* trigonal NaFeO6I in P312, trigonal, (11-20) surface, 7.5 Å slab: PBEsol+U (remark: doubtful: it includes the strain energy of another functional's geometry) surface energy 0.78 J m-2
* tetragonal Y3AgZn2 in P4/mmm, tetragonal, (101) surface, 6.7 Å slab: PET-OMat-S (machine-learned potential) surface energy 1.12 J m-2
* rhombohedral Au2AgZn in R-3m, rhombohedral, (11-20) surface, 8.6 Å slab: PBEsol surface energy 1.12 J m-2
* orthorhombic Mg4La2IrRh in Amm2, orthorhombic, (010) surface, 8.3 Å slab: HSE06 (remark: doubtful: it includes the strain energy of another functional's geometry) surface energy 0.95 J m-2
* tetragonal TaMo in P4/nmm, tetragonal, (100) surface, 6.4 Å slab: EAM (force field) surface energy 2.54 J m-2
* orthorhombic Sc2ZrCoCu2Al3 in Amm2, orthorhombic, (010) surface, 5.7 Å slab: LDA (remark: doubtful: it includes the strain energy of another functional's geometry) surface energy 1.76 J m-2
* tetragonal FePd2Cu in P4/mmm, tetragonal, (110) surface, 3.8 Å slab: r2SCAN surface energy 1.77 J m-2
* Cs2SrMnBr6 in P-3m1, (10-10) surface, 13.3 Å film: r²SCAN+rVV10 surface energy 0.15 J m-2
* tetragonal PtSn4 in P4/nbm, tetragonal, (101) surface, 8.5 Å slab: LDA (remark: doubtful: it includes the strain energy of another functional's geometry) surface energy 0.70 J m-2
* orthorhombic MnFe2Co8Ni in Cmm2, orthorhombic, (010) surface, 10.5 Å slab: MACE-MPA-0 (machine-learned potential) surface energy 2.69 J m-2
* tetragonal PtCu3 in I4/mmm, tetragonal, (100) surface, 7.4 Å slab: r²SCAN+SOC surface energy 1.86 J m-2
* Sc3Pd2Al3Si in P-62m, (10-10) surface, 6.1 Å film: PBEsol surface energy 1.69 J m-2